Simulation summary

* In$_{2}$Al$_{4}$As$_{3}$PSb$_{2}$ in C2: HSE06 crystal density 4.428 g/cc, avg. NN distance r$_{NN}$ 2.514 Å, a-axis length 5.934 Å, unit cell dimension b 17.82 Å, c 5.934 Å, β angle of the conventional unit cell 90.34 deg
* Pd$_{5}$Li in Cmmm: r2SCAN crystal density 10.32 g/cc, avg. NN distance r$_{NN}$ 2.712 Å, a-axis length 3.847 Å, unit cell dimension b 11.70 Å, c 3.852 Å, mean Li-site bond distance (CN = 12) 2.719 Å
* BaCaS2 in R-3m: r2SCAN crystal density 3.599 g/cc, avg. NN distance r$_{NN}$ 2.980 Å, a-axis length 4.275 Å, c 21.13 Å, mean Ba-site bond distance (CN = 6) 3.147 Å
* Al$_{2}$Ga$_{2}$TiO$_{8}$ in C2/m: HSE06 crystal density 4.395 g/cc, avg. NN distance r$_{NN}$ 1.823 Å, a-axis length 12.07 Å, unit cell dimension b 2.982 Å, c 9.351 Å, β angle of the conventional unit cell 124.0 deg
* CaFe2SiP in I4mm: r2SCAN crystal density 4.810 g/cc, avg. NN distance r$_{NN}$ 2.373 Å, average distance between Fe and its 4 nearest neighbours 2.215 Å
* Mn$_{4}$Al$_{4}$Si$_{3}$Ge in I4mm: r2SCAN crystal density 4.736 g/cc, avg. NN distance r$_{NN}$ 2.467 Å, a-axis length 5.373 Å, c 11.77 Å, average distance between Ge and its 9 nearest neighbours 2.593 Å, average distance between Si and its 9 nearest neighbours 2.569 Å
* NaAg$_{3}$SnSe$_{4}$ in P$\bar{4}$3m: r2SCAN crystal density 4.801 g/cc, avg. NN distance r$_{NN}$ 2.669 Å, a-axis length 6.465 Å, mean Sn-site bond distance (CN = 4) 2.560 Å
* RhPt$_{3}$ in P4/mmm: r2SCAN crystal density 19.16 g/cc, avg. NN distance r$_{NN}$ 2.728 Å, a-axis length 2.762 Å, c 7.817 Å, mean Rh-site bond distance (CN = 12) 2.732 Å
* Hf$_{2}$N$_{2}$O in I4/mmm: r2SCAN crystal density 7.703 g/cc, avg. NN distance r$_{NN}$ 2.021 Å, a-axis length 3.991 Å, mean Hf-site bond distance (CN = 5) 2.100 Å
* GaAl$_{3}$P$_{3}$Sb in Amm2: HSE06 crystal density 3.366 g/cc, avg. NN distance r$_{NN}$ 2.408 Å, a-axis length 3.992 Å, unit cell dimension b 7.995 Å, c 11.29 Å, average distance between P and its 4 nearest neighbours 2.409 Å
* In$_{2}$Ga$_{3}$P$_{3}$O$_{3}$ in Pmm2: r2SCAN crystal density 4.253 g/cc, avg. NN distance r$_{NN}$ 2.061 Å, a-axis length 3.746 Å, unit cell dimension b 11.40 Å, c 5.302 Å, avg. 1NN shell distance (O site) 2.036 Å
* AlPN2 in P-4m2: PBEsol crystal density 3.381 g/cc, avg. NN distance r$_{NN}$ 1.896 Å, a-axis length 3.330 Å, c 3.808 Å, mean P-site bond distance (CN = 4) 1.872 Å
* Zr$_{2}$SnS$_{6}$ in C2/m: r2SCAN+rVV10 crystal density 3.939 g/cc, avg. NN distance r$_{NN}$ 2.538 Å, a-axis length 13.40 Å, unit cell dimension b 3.661 Å, c 8.765 Å, β angle of the conventional unit cell 104.6 deg
* CsRbSn$_{2}$F$_{6}$ in Amm2: PBEsol crystal density 4.200 g/cc, avg. NN distance r$_{NN}$ 2.254 Å, a-axis length 6.413 Å, unit cell dimension b 4.462 Å, mean Sn-site bond distance (CN = 3) 2.116 Å
* calcium hexafluorotitanate in Fm$\bar{3}$m, +1% uniaxial deformation along [110]: r2SCAN crystal density 2.392 g/cc, avg. NN distance r$_{NN}$ 1.918 Å, shortest F–neighbor distance in the first coordination shell 1.870 Å, longest F–X distance (X = first-shell neighbor) 1.871 Å, mean lateral strain ε$_{lat}$ -0.412 %
* InGa$_{2}$Al$_{2}$P$_{3}$Sb$_{2}$ in Cm: HSE06 crystal density 4.375 g/cc, avg. NN distance r$_{NN}$ 2.449 Å, a-axis length 21.51 Å, unit cell dimension b 4.095 Å, c 5.761 Å, β angle of the conventional unit cell 105.3 deg
* Mg$_{5}$S$_{3}$SeTe in Imm2: r2SCAN crystal density 2.779 g/cc, avg. NN distance r$_{NN}$ 2.513 Å, a-axis length 4.176 Å, unit cell dimension b 4.176 Å, c 29.07 Å, mean Mg-site bond distance (CN = 4) 2.548 Å
* HfIrAuIn in F$\bar{4}$3m: r2SCAN crystal density 15.68 g/cc, avg. NN distance r$_{NN}$ 2.863 Å, a-axis length 6.612 Å, mean Au-site bond distance (CN = 8) 2.863 Å
* Sr$_{5}$Al in R32: r2SCAN crystal density 2.820 g/cc, avg. NN distance r$_{NN}$ 3.924 Å, a-axis length 6.967 Å, c 19.55 Å, mean Al-site bond distance (CN = 12) 3.989 Å
* CuAg$_{3}$In in Cm: r2SCAN crystal density 9.811 g/cc, avg. NN distance r$_{NN}$ 2.804 Å, a-axis length 9.361 Å, unit cell dimension b 3.872 Å, c 6.614 Å, β angle of the conventional unit cell 134.9 deg
* Sn$_{2}$SiGe in Imm2: r2SCAN crystal density 5.028 g/cc, avg. NN distance r$_{NN}$ 2.514 Å, a-axis length 4.272 Å, unit cell dimension b 14.13 Å, c 7.398 Å, average distance between Ge and its 4 nearest neighbours 2.589 Å
* Mo3P in Pm-3n: r2SCAN crystal density 9.279 g/cc, avg. NN distance r$_{NN}$ 2.497 Å, a-axis length 4.850 Å, mean Mo-site bond distance (CN = 14) 2.818 Å; vs expt.: Mo3P (tetragonal, I-42m): density 9.07 g/cm³
* Zr$_{4}$Rh$_{4}$As$_{3}$P in P$\bar{4}$3m: r2SCAN crystal density 7.762 g/cc, avg. NN distance r$_{NN}$ 2.608 Å, a-axis length 6.045 Å, average distance between As and its 4 nearest neighbours 2.627 Å, average distance between P and its 4 nearest neighbours 2.588 Å
* Ti$_{2}$Au$_{2}$NiCuZn$_{2}$ in P$\bar{4}$m2: r2SCAN crystal density 10.60 g/cc, avg. NN distance r$_{NN}$ 2.649 Å, mean Au-site bond distance (CN = 8) 2.664 Å